DFT results

| Compound | Space group | Functional | Result |
|---|---|---|---|
| rock-salt TaC | Fm-3m | PBEsol | logarithmically averaged phonon energy ħω_log 22.9 meV; intrinsic London penetration depth 31 nm; clean-limit coherence length 98 nm; spread of SC gap Δ(k) over the FS 25 %; λep⟨(ħω)²⟩ 1187 meV² |
| K5Au2AsO4 | P-42m | r2SCAN+rVV10 | mh* along the lightest direction 0.34 m0; DOS effective mass md* for holes 1.29 m0; energy separation to the next band at the valence band maximum 1.49 eV; minimum energy spacing between the highest and second-highest valence bands near the band edge 1.39 eV; splitting between the spin-up and spin-down valence band maxima 0.00 eV |
| tetragonal LiCa2CuSb4 | P-4m2 | r2SCAN+rVV10, for the best-conducting or the mean polarisation | lowest plasmon energy (best-conducting or mean polarization) 2.72 eV |
| KGaSnO4 | C2/m | r2SCAN | average volume per atom 14.8 Å3/atom |